Calculated properties

Compound	Symmetry	Theory	Remark	Mixing enthalpy with respect to Pm Rh3Co3Al2 and Pm Ag3Co3Al2 [meV atom⁻¹]
orthorhombic Al4Co6RhAg5	Fmm2	HSEsol	doubtful: it includes the strain energy of another functional's geometry	22.91